HSEsol run on PbCu16Cd8Si7Te32 (P-42m) finished: theoretical band gap = 0.77 eV
r2SCAN meta-GGA run on MoPt2-type VPt2, (013)-oriented surface finished: work function = 4.94 eV